Computed values

Calculations on PbSiO₄ (I4₁md) with DFT (PBEsol) (remark: doubtful: the cell and its end members may not have kept one structure) yield a mixing enthalpy with respect to P42/mnm PbO₂ and P42/mnm SiO₂ of 196.3 meV atom⁻¹.